compound, system, method, remark, result
(101) face of alpha-cristobalite SiO2 carrying 4.9 hydroxyls per square nanometre as single silanols, "C atom (in C8H13HfO; bonded to 3 H and C) of the adsorbed product of the step O-H* + Hf(MeCp)2Me(OMe) → O-Hf(MeCp)Me(OMe)* + MeCpH, 0.61 nm⁻² coverage", r2SCAN ΔSCF on r2SCAN+rVV10 geometries, "its lab check passed, but had no case like this; the product may have lower forms", "C 1s BE (vs. E_vac of the adsorbate-free surface, one-point calibration to experiment) 290.86 eV"
InGaZnO4 quenched into the amorphous state at 3 K ps⁻¹, "O atom (bonded to 2 Ga and 1 Zn at 1.86 to 2.00 Å), undefected host, quenched structure no. 8", HSE06 on r2SCAN geometries, such values missed their lab check; a learned potential made the glass, C_Q(¹⁷O) 5.45 MHz